{"formula": "Hf2Ta3Sb4", "sg": "Cm, No. 8", "xc": "DFT-PBEsol", "density of states N(E) averaged over approximately EF ± 0.4 eV [states/eV per atom]": 0.582, "ΔE_mix vs. I4/m Hf5Sb4 and I4/m Ta5Sb4 [meV per atom]": 36.19}
{"formula": "BaLa2Pt(11-20)", "sg": "R-3m, No. 166", "case": "6.3 Å thick film", "xc": "HISS", "workfunction [eV]": 2.68}
{"formula": "CaScCu2Ga2", "sg": "P-3m1, No. 164", "xc": "DFT-PBEsol", "heat of formation [eV per atom]": -0.47}
{"formula": "Sc3AgIn2", "sg": "P-3m1", "case": "Zn substituting for Ag, 1 in 6", "xc": "r²SCAN+SOC", "density of states N(E) averaged over approximately EF ± 0.4 eV [states/eV per atom]": 0.728}